Simulation summary

orthorhombic Fe6Co5Ni in Cmmm, (010) surface, thickness t = 17.8 Å by r²SCAN -> N(E) within ~0.2 eV of E_F 0.598 states/eV per atom, electron spin polarization in an energy window around E_F -52.50 %, maximum site-projected spin moment 3.162 μB
sudburyite (PdSb), (10-10) surface, thickness t = 7.0 Å by LDA -> N(E) within ~0.2 eV of E_F 0.805 states/eV per atom